DFT results

Within hybrid DFT (HSE06), an O vacancy plus 2 F near the a-HfO2/a-SiO2 heterointerface, model 2 (within non-crystalline HfO2, 0.3 Å from interface no. 1) (remark: one site in one model; not checked against measurements) is found to have a total energy gain from adding 2 free F atoms, charge state 0 throughout of 10.93 eV and a total energy gain from adding 2 free F atoms, with the Fermi level at the bottom of the conduction band of amorphous HfO2 of 10.93 eV. a complex of one nitrogen vacancy and 2 fluorine atoms near the interface of Al2SiO5 on GaN(0001) (1.5 Å from the Al2SiO5/Ga-face GaN(0001) interface (interface 1), on the GaN side) was studied in DFT (r2SCAN) (remark: one site in one model; the defect moves or rebonds away from this site; includes a wider rearrangement of the stack; not checked against measurements), where its dissociation energy into 2 free F atoms, Fermi level at the VBM of GaN equals 5.61 eV and its binding energy relative to 2 atomic F (positive if bound), Fermi level at the center of the GaN bandgap equals 7.98 eV. Within HISS, an O vacancy with added 2 F near the interface of amorphous HfO2 on amorphous InGaZnO4 (5.7 Å into the amorphous HfO2 from interface 1) (remark: one site in one model; a lower structure may be missing; not checked against measurements) is found to have an energy released on binding 2 free F atoms, for E_F at mid-gap of amorphous InGaZnO4 of 5.97 eV and a total energy gain from adding 2 free F atoms, with the Fermi level at the bottom of the conduction band of amorphous InGaZnO4 of 9.52 eV.